Q: What does HSE06 ΔSCF on r²SCAN+rVV10 geometries give for a surface Zr atom (bonded to 6 O, and to O of the adsorbate; 1.3 Å below the adsorbate-free surface's top heavy atom) beside the adsorbed product of the step O-Zr(C5H5)(NMe2)2* + H2O → O-Zr(C5H5)(NMe2)(OH)* + HNMe2 (earlier: ZrCp(NMe2)3 binds at O-H and loses NMe2 as HNMe2) on OH-terminated m-ZrO2(-111) (4.5 bridging OH nm⁻²) (surface coverage 0.75 nm⁻²) (remark: its lab check passed, but had no case like this; the product may have lower forms; less sure for a transition metal in a compound)?
A: The Zr 3d5/2 relative binding energy (substrate line set to zero) is 0.31 eV.

Q: What does PBEsol ΔSCF on r²SCAN+rVV10 geometries give for a Zr atom (bonded to 4 Cl, and to O of the surface) of intact adsorbed ZrCl4 on dehydrated a-SiO2 surface carrying free OH groups (1.4 per nm²) alongside strained, exposed Si atoms (surface coverage 0.69 nm⁻²) (remark: not checked against measurements; one small patch, and a learned potential made the glass; the surface is metastable, as it has a lower form; at best metastable, as a reacted form is lower; less sure for a transition metal in a compound)?
A: The ΔBE(Zr 3d5/2) vs. gas-phase ZrCl4 (reference Zr bonded to 4 Cl) is -1.09 eV.